Simulation summary

| crystal | case | functional | remark | passivation reaction energy (negative if exothermic) exchanging atoms with orthorhombic S8 and H2 molecules (Fermi level at mid-gap of In0.5Ga0.5As) [eV] | passivation energy ΔE_pass with H2S as precursor and 1/2 H2 as by-product (negative = exothermic), EF at midgap of In0.5Ga0.5As [eV] |
|---|---|---|---|---|---|
| an As dangling bond (backed by one Al, one Ga and one In) with added SH near the interface of Al2O3 on As-terminated In0.5Ga0.5As(001) | 1.1 Å into the In0.5Ga0.5As from interface 1, the upper As-terminated (001) face of In0.5Ga0.5As against Al2O3 | hybrid DFT (HSE06) | one site in one model; the site was built around H, so may be tight; a lower structure may be missing; the passivant doesn't stay bonded at the defect; the defect moves or rebonds away from this site; not checked against measurements | -0.65 | -0.23 |